Calculated properties

Formula & Symmetry & Theory & Fe-projected spin moment magnitude from a calculation with spin-orbit coupling [Bohr magnetons] & Ru-projected spin moment magnitude from a calculation with spin-orbit coupling [Bohr magnetons] \\
\hline
FeRuPt6 & C2/m, #12 & r²SCAN & 3.50 & 1.22 \\